Computed values

With optB88-vdW, we obtain for CNNbZr (P4/mmm) (ordered, space group P4/mmm, 33% unlike pairs) a DOS near EF (about ±0.4 eV) of 0.382 states/eV per atom.